Within DFT (r2SCAN), MgTi$_3$N [Pm$\bar{3}$m] is found to have a resistivity at 300 K of 39.0 μΩ cm.
NaTa3O8 [Ibam] was studied in DFT (r2SCAN) (remark: without LO-TO splitting), where its highest zone-center phonon frequency equals 872 cm⁻¹.
Cu$_2$SiS$_3$ [Imm2] was studied in DFT (r2SCAN), where its elastic constant (C11) equals 138 GPa, its elastic constant (C12) equals 45.3 GPa, its elastic constant (C13) equals 76.3 GPa, its elastic constant (C22) equals 158 GPa, its elastic constant (C23) equals 70.6 GPa and its elastic constant (C33) equals 122 GPa.
Within r²SCAN + spin-orbit coupling, conduction electrons in Al$_{17}$O$_{21}$N$_3$ [P1] is found to have a Seebeck coefficient at 300 K (doping 1e+18 per cm³) of -373 μV/K, a Seebeck coefficient at 300 K (doping 1e+19 per cm³) of -185 μV/K and a Seebeck coefficient at 300 K (doping 1e+20 per cm³) of -55 μV/K.
Within DFT (r2SCAN), Zr$_2$CuSb$_3$ [P$\bar{4}$m2] is found to have a resistivity at 300 K of 40.0 μΩ cm.
BaAl$_2$Ti$_2$O$_8$ [P$\bar{3}$] (for T = 300 K) was studied in DFT (r2SCAN), where its lattice thermal conductivity equals 3.7 W/(m K), its isotopically pure lattice thermal conductivity equals 3.7 W/(m K), its lattice thermal conductivity in 100 nm grains equals 3.0 W/(m K), its lattice thermal diffusivity equals 2.1 mm²/s, its isochoric heat capacity equals 1.80 MJ/(m³ K) and its heat capacity weighted anharmonic linewidth percent of frequency equals 2.1.
ZnInAlSe4 [I-4] was studied in r²SCAN+rVV10 and r²SCAN, where its elastic constant (C11) equals 62.8 GPa, its elastic constant (C12) equals 38.7 GPa, its elastic constant (C13) equals 31.6 GPa, its elastic constant (C33) equals 61.9 GPa, its elastic constant (C44) equals 30.3 GPa and its elastic constant (C66) equals 38.6 GPa.
Conduction electrons in Cu$_3$ScS$_3$ [R$\bar{3}$] was studied in r²SCAN + spin-orbit coupling (remark: The undoped crystal's own electrons and holes change the coefficient by 10 μV/K or more up to 10¹⁸ per cm³ at 900 K, and the second set's often at heavier doping and lower temperature too. Those values hang on the gap, and on giving electrons and holes the same relaxation time. r2SCAN usually makes a gap too narrow. HSE06 gives these bands a gap of 1.95 eV), where its Seebeck coefficient at 300 K (doping 1e+18 per cm³) equals -630 μV/K, its Seebeck coefficient at 300 K (doping 1e+19 per cm³) equals -432 μV/K, its Seebeck coefficient at 300 K (doping 1e+20 per cm³) equals -239 μV/K and its Seebeck coefficient at 300 K (doping 1e+21 per cm³) equals -81 μV/K.
Within HSE06 + spin-orbit coupling, p-type transport in FeSi-type RhSn is found to have a Seebeck coefficient at 600 K (doping 1e+18 per cm³) of 44 μV/K, a Seebeck coefficient at 600 K (doping 1e+19 per cm³) of 44 μV/K, a Seebeck coefficient at 600 K (doping 1e+20 per cm³) of 46 μV/K and a Seebeck coefficient at 600 K (doping 1e+21 per cm³) of 51 μV/K.
Within r²SCAN + spin-orbit coupling, holes in AgInF4 [P21/c] (remark: The undoped crystal's own electrons and holes change the coefficient by 10 μV/K or more up to 10¹⁸ per cm³ at 900 K, and the second set's often at heavier doping and lower temperature too. Those values hang on the gap, and on giving electrons and holes the same relaxation time. r2SCAN usually makes a gap too narrow. HSE06 gives these bands a gap of 2.61 eV; The holes are so heavy that they may hop rather than move in bands, which the calculation assumes) is found to have a highest power factor over relaxation time (300 K) of 8.5 ×10¹⁰ W/(m K² s), a highest power factor over relaxation time (600 K) of 12 ×10¹⁰ W/(m K² s) and a highest power factor over relaxation time (900 K) of 12 ×10¹⁰ W/(m K² s).
Within hybrid DFT (HSE06), Ag$_2$ZrTeO$_6$ [R$\bar{3}$] is found to have an electronic permittivity of 4.48, a refractive index of 2.12, a birefringence of 0.023, a reflectance below the gap of 0.128 and an electronic polarisability of 15.8 Å³ per formula unit.
Conduction electrons in BaZrTeO$_6$ [P$\bar{3}$1c] was studied in HSE06 + spin-orbit coupling, where its Seebeck coefficient at 900 K (doping 1e+18 per cm³) equals -652 μV/K, its Seebeck coefficient at 900 K (doping 1e+19 per cm³) equals -454 μV/K, its Seebeck coefficient at 900 K (doping 1e+20 per cm³) equals -261 μV/K and its Seebeck coefficient at 900 K (doping 1e+21 per cm³) equals -89 μV/K.